Q: What does rev-vdW-DF2 give for MoCl4* → MoCl3* + Cl* on the Si-terminated Mo5Si3(110) surface (remark: the path may not begin at the reactant's pose; it probably has a faster way to split)?
A: The Mo-Cl bond length in the transition state (breaking bond) is 2.82 Å, the rigid-slab imaginary frequency at the first-order saddle point, given as a positive number is 74 cm^-1, the net adsorbate charge at the transition state from Bader analysis is -1.39 e and the zero-point energy correction to the forward activation energy is -0.01 eV.